Simulation summary

Ir(Me-amd)(CO) adsorbed on Ir(111), Me-amd: N,N'-dimethylacetamidinate by optB88-vdW//rev-vdW-DF2 (remark: the same calculation in rev-vdW-DF2 missed its lab check) -> formation energy referenced to solid Ir and gas-phase CH4, NH3, H2O and H2 4.52 eV
180° domain wall on the (21-30) plane in wurtzite AlN, kinked IDB*, kink spacing 2½ cells, migrating by kink motion, +2% biaxial strain perpendicular to the polar axis by r²SCAN (remark: not checked against measurements) -> γDW 251.8 mJ/m², areal energy barrier for rigid domain-wall motion by one step 163.6 mJ/m², polarisation difference between the two domains separated by the wall 251.0 μC cm⁻²
decomposition of surface-bound CH3CHOH to surface-bound CH2CHOH and hydrogen adatom on W(110) by rev-vdW-DF2 (remark: not checked against measurements) -> energy change of the surface reaction, each species adsorbed on its own -0.67 eV
La5Ru3Al2 (I213), r2SCAN structure by LAK + Boltzmann transport with a constant mean free path (remark: not checked against measurements) -> orbital contribution to the transverse MR ratio (3-axis avg., B·λ = 100 T·nm) 2.4 %, orbital contribution to the transverse MR ratio (3-axis avg., B·λ = 1000 T·nm) 58 %, longitudinal Lorentz-force magnetoresistance Δρ/ρ0 (three-axis mean, B × mean free path = 100 T nm) 1.3 %, longitudinal Lorentz-force magnetoresistance Δρ/ρ0 (three-axis mean, B × mean free path = 1000 T nm) 24 %
t-phase Hf0.5Zr0.5O2 (P42/nmc) with 6.25% Er (cation-site basis) and 1.56% compensating O vacancies (O-site basis), in-plane cell vectors of the polar phase's (001) plane scaled by 0% biaxial strain, own orientation of lowest energy, one special quasi-random Hf15Zr15Er2O63 cell by HSE06 on r²SCAN+rVV10 geometries (remark: not checked against measurements; the tetragonal cell is distorted, and is tetragonal only on average; 4f levels left out) -> theoretical band gap Eg (counting any defect levels) 5.77 eV
amorphous SiO2 with 4.1 OH per nm², reaction O-H* + O-AlMe2* → (O)2AlMe* + CH4 (later ligand exchange; following O-H* + AlMe3 → O-AlMe2* + CH4; the grafted Al is bonded to one O and one OH of the surface), 1.45 nm² cell by RPBE//r²SCAN+rVV10 (remark: r2SCAN+rVV10 missed its lab check on barriers; a higher saddle may lie on the way; one patch of a glass that a learned potential made) -> activation energy Ea 0.64 eV, activation energy of the reverse reaction starting from the adsorbed products 1.53 eV
amorphous Al2O3 with 7.2 OH per 100 Å² of surface, reaction [C8H17S]* + Mo(CO)6 → [C8H17S]Mo(CO)5* + CO at a full inhibitor layer of 1-octanethiol (bound by OctSH + OH* → C8H17S* + H2O; 4.5 per nm²), less one molecule per cell,, surface cell area 1.11 nm² by r²SCAN+rVV10 (remark: not checked against measurements; one patch of a glass that a learned potential made; the slab has a lower form) -> reaction energy before product desorption, relative to the separated reactants 0.70 eV, reaction energy between isolated reactants and isolated products 0.84 eV
C at the asymmetric 52.2° grain boundary (3 -4 0)/(2 -11 10) (Σ75) in fcc Rh, lowest arrangement found, 1.85 solute atoms per nm² by r²SCAN (remark: not checked against measurements) -> segregation energy per solute, mean, from its most favourable site in bulk Rh (negative if bound) -0.78 eV
transition state of the gas-phase reaction HN(CH3)2 + SiCl(OSiH3)3 → HCl + Si(OSiH3)3(N(CH3)2), singlet path, step 2 of 2; second reactant: a molecular model of a chloride; surface modeled: silica by ωB97X-D3(BJ) -> H-N internuclear distance for the bond broken in going from reactants to products 1.43 Å, H-N Mayer bond order (bond broken by the reaction) 0.24, Si-Cl internuclear distance for the bond broken in going from reactants to products 3.66 Å, Si-Cl Mayer bond order (bond broken by the reaction) 0.07, H-Cl bond distance (bond that forms during the reaction) 1.44 Å, Mayer bond index of the H-Cl bond that the reaction creates 0.73
gaseous Cl2⁻, doublet, anion of: chlorine by ωB97X-D3(BJ) -> Hirshfeld partial charge on each chlorine atom -0.50 e, Hirshfeld spin density on each chlorine atom 0.50
hcp Ru (10-11)[1-210] symmetrical tilt grain boundary containing S, replacing Ru, 1.52 solute atoms per nm² by r²SCAN + Landauer transport (remark: this method missed its lab check on pure metals' clean boundaries; may not be converged) -> ΔγGB (specific resistance change from the clean GB) 0.193 fΩ m², RA product 0.477 fΩ m², average electron reflection coefficient 43.7 %, G/A (Landauer) 0.9149 ×10¹⁵ S/m²
clean CoSi2(111) with the surface stacking sequence Si/Co/Si, C atom (in C2H3O; bonded to O and C, and to Co of the surface) of reacted acetic acid (split into C2H3O (on Co and Si) and OH (on Si)), adsorbed at an areal density of 0.91/nm² by r²SCAN on r²SCAN+rVV10 geometries (remark: other products may be lower) -> C Bader charge (ground state) 0.47 e, QTAIM charge of C in the presence of the core hole, including the hole's charge -0.38 e, core-hole-induced increase in the adsorbate's Bader electron count (overestimates CT) 1.12
Mo(110) (clean surface), surface Mo atom (bonded to 10 Mo, and to Zn of the adsorbate; level with the adsorbate-free surface's top heavy atom; one of 3 alike) beside the adsorbed product of the step ZnEt2 → ZnEt* + Et*, adsorbed at an areal density of 0.89/nm² by RPBE ΔSCF on r²SCAN+rVV10 geometries (remark: its lab check passed, but had no case like this; the product may have lower forms) -> binding energy of the Mo 3d5/2 photoemission line (zero at the Fermi level, calibrated using one measured line) 227.62 eV, XPS chemical shift of Mo 3d5/2 from the substrate component -0.28 eV
BN (P63mc), I3 (T2) stacking fault on (0001), repeated every 50 Å by r²SCAN (remark: not checked against measurements; a shift away from the gap comes only from the repetition) -> theoretical band gap reduction -0.048 eV, valence band maximum relative to that of the perfect crystal -0.001 eV, CBM shift relative to the perfect crystal 0.047 eV
freestanding (001)-oriented Hf0.5Zr0.5O2 thin film 6 cation layers thick, cut from the ferroelectric orthorhombic Pca2_1 phase, polar axis: c, cation order: alternating Hf/Zr planes, cell: 1×2 (53 Å²), positive face: 1 F⁻ added per cell, negative face: 1 O replaced with F per cell by one-shot HSE06 on r²SCAN+rVV10 orbitals and geometries (remark: this method missed its lab check; the k-mesh can miss a band edge) -> ionisation energy I from bulk Ev at the surface with positive bound charge 8.84 eV, ionization energy (IE) from the bulk VBM at the face with negative polarization charge 8.93 eV
4H-SiC (P63mc), interstitial P, 4H polytype, charge +1, no free-carrier scattering, averaged over directions by PBEsol (partly with r²SCAN force constants) + T-matrix and Boltzmann transport (remark: the same calculation in r2SCAN missed its lab check on dopants that give free carriers; the defect's scattering is probably a little low; from a small supercell, whose images affect the defect strongly) -> lattice thermal conductivity at 300 K for a defect concentration of 1 × 10¹⁷ cm⁻³ 423 W/m·K, phonon thermal conductivity at 300 K and a defect density of 1 × 10¹⁸ cm⁻³ 401 W/m·K, κ_lat(300 K) at a defect concentration of 1×10¹⁹ cm⁻³ 299 W/m·K, κ_latt(300 K) at a defect concentration of 1×10²⁰ cm⁻³ 146 W/m·K
homogeneous gas reaction SiH3I + H → SiH3 + HI (abstraction by H) by CCSD(T)//ωB97X-D3(BJ) (remark: the same calculation in ωB97M-V missed its lab check on activation energies; its basis overbinds saddles with such heavy atoms, so the barrier is probably too low) -> doublet TS enthalpy relative to isolated reactants (T = 298 K) 21.3 kJ/mol
Ti + Ba system (two neutral atoms in free space), lowest state found, a positive value means Ba is the positive end of the dipole by scalar-relativistic r²SCAN -> μ(R = 1.3 Å) -0.01 D, μ(R = 1.4 Å) 0.55 D, μ(R = 1.5 Å) 0.79 D, μ(R = 1.6 Å) 0.99 D, μ(R = 1.8 Å) 1.82 D, μ(R = 2 Å) 4.47 D
Si(110) with adsorbed H covering the rest of the surface, band of the torsion of SiH bonded to Ge (mixed with the bend of H bonded to two Si; one mode per cell) at the reacting site after the step SiH2Cl* → SiH* + HCl(g) (at two bonded surface atoms (Ge-SiH2Cl and Ge-H)), 1.3 nm² surface cell by GGA-PBEsol (remark: the product may have lower forms) -> harmonic frequency 490 1/cm
non-polar Pbcn phase of Hf0.5Zr0.5O2 with 6.25% of the cations replaced by Lu and 1.56% of the O sites vacant for charge compensation, zero stress, one Hf15Zr15Lu2O63 special quasirandom structure (SQS) by r²SCAN+rVV10 -> effective coordination number (ECN) of Lu 5.4, average bond length of Lu 2.172 Å, effective coordination number (ECN) of Hf 5.8, average bond length of Hf 2.083 Å, effective coordination number (ECN) of Zr 5.6, average bond length of Zr 2.089 Å
gaseous tris(acetylacetonato)gallium (Ga(acac)3), Ga atom (bonded to 6 O), gas phase, single molecule by RPBE ΔSCF on r²SCAN+rVV10 geometries (remark: its lab check passed, but lacked some of these elements; its calibration, in a metal, may not carry over) -> vacuum-referenced Ga 2p3/2 core-level binding energy calibrated against one experimental peak 1122.35 eV
Si4O5N2 (amorphous), one Kr atom, site of lowest insertion energy in one supercell, nearest atom of the unperturbed glass 2.68 Å from its center, tightest contact Kr–O 2.88 Å, thermal motion neglected by r²SCAN+rVV10 (remark: a learned potential made the glass) -> Bader atomic charge Q(Kr) 0.02 e, max. glass-atom displacement 0.22 Å, distortion energy of the glass matrix 0.12 eV
[Ga(C3H5NO2S)(H2O)3]+ in aqueous media, octahedral, singlet, ligand bound by 1 amine N, 1 carboxyl O and 1 thiol S; ligand, in any protonation state: L-cysteinate by ωB97M-V/SMD//B3LYP-D4 with 12 explicit outer waters -> total IAO charge of the explicit outer hydration shell 0.32 e
gas-phase reaction TaCl4(NHiPr) → TaCl4(NH2) + propene by ωB97M(2)//PBE0-D3(BJ) (remark: not checked against measurements) -> ΔH_rxn at 298 K 81.8 kJ/mol